First-principles data

- Ca2Pd7P4 (Pmn21, #31): r2SCAN nearest-neighbour bond length d(Pd–P) 2.28 Å, nearest-neighbour bond length d(Ca–P) 2.97 Å